First-principles data

According to r²SCAN+rVV10, t-phase Hf0.5Zr0.5O2 (P42/nmc) with 6.25% Gd (cation-site basis) and 1.56% compensating O vacancies (O-site basis) (in-plane lattice fixed to the polar phase's (001) plane at +3% biaxial strain, most stable orientation of this phase, one Hf15Zr15Gd2O63 special quasirandom structure) (remark: the tetragonal cell is distorted, and is tetragonal only on average) has an average QTAIM atomic charge of Gd of 2.22 e, an average QTAIM atomic charge of Hf of 2.72 e, an average QTAIM atomic charge of Zr of 2.68 e and an average QTAIM atomic charge of O of -1.36 e.

At the r²SCAN+rVV10 level, antipolar Pbca-ZrO2 with 12.5% of the host cations replaced by gadolinium and 3.12% of the oxygen sites left vacant to compensate (zero pressure, one Zr28Gd4O62 SQS) shows an average QTAIM atomic charge of Gd of 2.21 e, an average QTAIM atomic charge of Zr of 2.68 e and an average QTAIM atomic charge of O of -1.35 e.

At the r²SCAN+rVV10 level, Gd,Ce-codoped polar orthorhombic (Pca2_1) ZrO2 with Gd on 6.25% and Ce on 3.12% of the cation sites and compensating vacancies on 1.56% of the O sites (zero pressure, one Zr29Gd2CeO63 SQS) shows an average QTAIM atomic charge of Gd of 2.21 e, an average QTAIM atomic charge of Zr of 2.69 e, an average QTAIM atomic charge of Ce of 2.37 e and an average QTAIM atomic charge of O of -1.34 e.

According to r²SCAN+rVV10, vacancy-compensated Gd-doped Pca2₁ ZrO2, Gd on 6.25% of cation sites and vacancies on 1.56% of O sites ((111) film, -1% epitaxial strain, one Zr30Gd2O63 SQS supercell) has an average QTAIM atomic charge of Gd of 2.21 e, an average QTAIM atomic charge of Zr of 2.68 e and an average QTAIM atomic charge of O of -1.35 e.

At the r²SCAN+rVV10 level, 3.12 cat.% Gd + 3.12 cat.% Sc co-doped tetragonal ZrO2 (P42/nmc) with compensating O vacancies on 1.56% of O sites (zero pressure, one Zr30GdScO63 SQS) shows an average QTAIM atomic charge of Gd of 2.22 e, an average QTAIM atomic charge of Zr of 2.70 e, an average QTAIM atomic charge of Sc of 2.12 e and an average QTAIM atomic charge of O of -1.35 e.

At the r²SCAN+rVV10 level, Gd- and Ta-codoped o-Hf0.5Zr0.5O2 (Pca2₁), Gd at 3.12% and Ta at 3.12% of the cation sublattice (zero pressure, one Hf15Zr15GdTaO64 SQS) shows an average QTAIM atomic charge of Gd of 2.21 e, an average QTAIM atomic charge of Hf of 2.73 e, an average QTAIM atomic charge of Zr of 2.69 e, an average QTAIM atomic charge of Ta of 3.04 e and an average QTAIM atomic charge of O of -1.35 e.

According to r²SCAN+rVV10, antipolar orthorhombic (Pbca) ZrO2 with Gd on 3.12% of the cation sites and F on 1.56% of the anion sites (stress-free, one quasi-random Zr31GdO63F cell) has an average QTAIM atomic charge of Gd of 2.22 e, an average QTAIM atomic charge of Zr of 2.69 e, an average QTAIM atomic charge of O of -1.35 e and an average QTAIM atomic charge of F of -0.82 e.

At the r²SCAN+rVV10 level, tetragonal (P42/nmc) Hf0.5Zr0.5O2 with Gd on 12.5% of the cation sites and compensating vacancies on 3.12% of the O sites (clamped to the polar phase's (001) plane at 0% biaxial strain, in its own lowest orientation, one quasi-random Hf14Zr14Gd4O62 cell) (remark: the tetragonal cell is distorted, and is tetragonal only on average) shows an average QTAIM atomic charge of Gd of 2.22 e, an average QTAIM atomic charge of Hf of 2.73 e, an average QTAIM atomic charge of Zr of 2.69 e and an average QTAIM atomic charge of O of -1.37 e.

At the r²SCAN+rVV10 level, the antipolar Pbca polymorph of Hf0.5Zr0.5O2 co-substituted with gadolinium (6.25% of metal sites) and silicon (3.12% of metal sites) and compensated by oxygen vacancies (1.56% of oxygen sites) (zero pressure, one Zr15Hf14Gd2SiO63 SQS) shows an average QTAIM atomic charge of Gd of 2.21 e, an average QTAIM atomic charge of Hf of 2.73 e, an average QTAIM atomic charge of Zr of 2.68 e, an average QTAIM atomic charge of Si of 3.30 e and an average QTAIM atomic charge of O of -1.37 e.

At the r²SCAN+rVV10 level, Gd- and Nb-codoped o-ZrO2 (Pca2₁), Gd at 6.25% and Nb at 6.25% of the cation sublattice (zero pressure, one Zr28Gd2Nb2O64 SQS) shows an average QTAIM atomic charge of Gd of 2.21 e, an average QTAIM atomic charge of Zr of 2.69 e, an average QTAIM atomic charge of Nb of 2.88 e and an average QTAIM atomic charge of O of -1.34 e.

According to r²SCAN+rVV10, the antipolar Pbca polymorph of ZrO2 co-substituted with gadolinium (12.5% of metal sites) and germanium (6.25% of metal sites) and compensated by oxygen vacancies (3.12% of oxygen sites) (zero pressure, one Zr26Gd4Ge2O62 SQS) has an average QTAIM atomic charge of Gd of 2.22 e, an average QTAIM atomic charge of Zr of 2.68 e, an average QTAIM atomic charge of Ge of 2.48 e and an average QTAIM atomic charge of O of -1.35 e.

At the r²SCAN+rVV10 level, vacancy-compensated Gd-doped Pca2₁ HfO2, Gd on 12.5% of cation sites and vacancies on 3.12% of O sites ((111) film, +2% epitaxial strain, one Hf28Gd4O62 SQS supercell) shows an average QTAIM atomic charge of Gd of 2.21 e, an average QTAIM atomic charge of Hf of 2.72 e and an average QTAIM atomic charge of O of -1.37 e.

According to r²SCAN+rVV10, t-phase HfO2 (P42/nmc) with 12.5% Gd (cation-site basis) and 3.12% compensating O vacancies (O-site basis) (zero pressure, one Hf28Gd4O62 SQS) (remark: the tetragonal cell is distorted, and is tetragonal only on average) has an average QTAIM atomic charge of Gd of 2.22 e, an average QTAIM atomic charge of Hf of 2.73 e and an average QTAIM atomic charge of O of -1.38 e.

At the r²SCAN+rVV10 level, tetragonal (P42/nmc) Hf0.5Zr0.5O2 with Gd on 6.25% of the cation sites and Ta on 6.25% of the cation sites (stress-free, one quasi-random Hf14Zr14Gd2Ta2O64 cell) shows an average QTAIM atomic charge of Gd of 2.23 e, an average QTAIM atomic charge of Hf of 2.74 e, an average QTAIM atomic charge of Zr of 2.70 e, an average QTAIM atomic charge of Ta of 3.00 e and an average QTAIM atomic charge of O of -1.35 e.

According to r²SCAN+rVV10, Gd- and Ta-codoped o-HfO2 (Pca2₁), Gd at 6.25% and Ta at 6.25% of the cation sublattice (zero pressure, one Hf28Gd2Ta2O64 SQS) has an average QTAIM atomic charge of Gd of 2.21 e, an average QTAIM atomic charge of Hf of 2.73 e, an average QTAIM atomic charge of Ta of 3.04 e and an average QTAIM atomic charge of O of -1.36 e.

According to r²SCAN+rVV10, antipolar Pbca-ZrO2 with 18.8% of the host cations replaced by gadolinium and 4.69% of the oxygen sites left vacant to compensate (zero pressure, one Zr26Gd6O61 SQS) (remark: the antipolar phase is strongly distorted; a more distorted form of the stress-free antipolar phase is lower) has an average QTAIM atomic charge of Gd of 2.20 e, an average QTAIM atomic charge of Zr of 2.68 e and an average QTAIM atomic charge of O of -1.36 e.

At the r²SCAN+rVV10 level, monoclinic (P21/c) Hf0.5Zr0.5O2 with Gd on 3.12% of the cation sites, Ga on 3.12% of the cation sites and compensating vacancies on 1.56% of the O sites (stress-free, one quasi-random Hf15Zr15GdGaO63 cell) shows an average QTAIM atomic charge of Gd of 2.19 e, an average QTAIM atomic charge of Hf of 2.72 e, an average QTAIM atomic charge of Zr of 2.68 e, an average QTAIM atomic charge of Ga of 1.99 e and an average QTAIM atomic charge of O of -1.35 e.

According to r²SCAN+rVV10, vacancy-compensated Gd-doped Pca2₁ HfO2, Gd on 6.25% of cation sites and vacancies on 1.56% of O sites ((001) film, 0% epitaxial strain, one Hf30Gd2O63 SQS supercell) has an average QTAIM atomic charge of Gd of 2.20 e, an average QTAIM atomic charge of Hf of 2.73 e and an average QTAIM atomic charge of O of -1.37 e.

According to r²SCAN+rVV10, the tetragonal (P42/nmc) phase of ZrO2 with cation-site Gd on 12.5% of cation sites and anion-site F on 6.25% of anion sites (zero pressure, one Zr28Gd4O60F4 SQS) has an average QTAIM atomic charge of Gd of 2.23 e, an average QTAIM atomic charge of Zr of 2.70 e, an average QTAIM atomic charge of O of -1.35 e and an average QTAIM atomic charge of F of -0.81 e.

At the r²SCAN+rVV10 level, t-phase ZrO2 (P42/nmc) with 12.5% Gd (cation-site basis) and 3.12% compensating O vacancies (O-site basis) (in-plane lattice fixed to the polar phase's (111) plane at -2% biaxial strain, most stable orientation of this phase, one Zr28Gd4O62 special quasirandom structure) (remark: the tetragonal cell is distorted, and is tetragonal only on average) shows an average QTAIM atomic charge of Gd of 2.22 e, an average QTAIM atomic charge of Zr of 2.69 e and an average QTAIM atomic charge of O of -1.36 e.

According to r²SCAN+rVV10, (Gd, Ta):Hf0.5Zr0.5O2, antipolar orthorhombic Pbca, Gd/(all cations) = 12.5%, Ta/(all cations) = 12.5% (zero pressure, one Hf12Zr12Gd4Ta4O64 SQS) has an average QTAIM atomic charge of Gd of 2.20 e, an average QTAIM atomic charge of Hf of 2.73 e, an average QTAIM atomic charge of Zr of 2.69 e, an average QTAIM atomic charge of Ta of 3.03 e and an average QTAIM atomic charge of O of -1.34 e.

At the r²SCAN+rVV10 level, gadolinium and tantalum co-doped o-HfO2 (Pbcn), dopant contents 3.12% Gd and 3.12% Ta of cation sites (zero pressure, one Hf30GdTaO64 SQS) shows an average QTAIM atomic charge of Gd of 2.23 e, an average QTAIM atomic charge of Hf of 2.74 e, an average QTAIM atomic charge of Ta of 3.05 e and an average QTAIM atomic charge of O of -1.37 e.

At the r²SCAN+rVV10 level, P21/c ZrO2 co-doped with 3.12% Gd and 3.12% Ga on the cation sublattice, charge-compensated by vacancies on 1.56% of O sites (zero pressure, one Zr30GdGaO63 SQS) shows an average QTAIM atomic charge of Gd of 2.20 e, an average QTAIM atomic charge of Zr of 2.68 e, an average QTAIM atomic charge of Ga of 1.99 e and an average QTAIM atomic charge of O of -1.34 e.

At the r²SCAN+rVV10 level, polar orthorhombic (Pca21) HfO2 with Gd on 12.5% of the cation sites, Ge on 6.25% of the cation sites and compensating vacancies on 3.12% of the O sites (stress-free, one quasi-random Hf26Gd4Ge2O62 cell) shows an average QTAIM atomic charge of Gd of 2.21 e, an average QTAIM atomic charge of Hf of 2.72 e, an average QTAIM atomic charge of Ge of 2.48 e and an average QTAIM atomic charge of O of -1.36 e.

According to r²SCAN+rVV10, tetragonal (P42/nmc) Hf0.5Zr0.5O2 with Gd on 6.25% of the cation sites, Ce on 3.12% of the cation sites and compensating vacancies on 1.56% of the O sites (stress-free, one quasi-random Zr15Hf14Gd2CeO63 cell) has an average QTAIM atomic charge of Gd of 2.22 e, an average QTAIM atomic charge of Hf of 2.73 e, an average QTAIM atomic charge of Zr of 2.70 e, an average QTAIM atomic charge of Ce of 2.42 e and an average QTAIM atomic charge of O of -1.36 e.

At the r²SCAN+rVV10 level, gadolinium-doped ZrO2, monoclinic P21/c polymorph, 6.25% cation-site substitution, 1.56% of O sites vacant as compensation (zero pressure, one Zr30Gd2O63 SQS) shows an average QTAIM atomic charge of Gd of 2.20 e, an average QTAIM atomic charge of Zr of 2.68 e and an average QTAIM atomic charge of O of -1.35 e.

According to r²SCAN+rVV10, non-polar orthorhombic (Pbcn) Hf0.5Zr0.5O2 with Gd on 6.25% of the cation sites and F on 3.12% of the anion sites (stress-free, one quasi-random Hf15Zr15Gd2O62F2 cell) has an average QTAIM atomic charge of Gd of 2.24 e, an average QTAIM atomic charge of Hf of 2.74 e, an average QTAIM atomic charge of Zr of 2.70 e, an average QTAIM atomic charge of O of -1.36 e and an average QTAIM atomic charge of F of -0.82 e.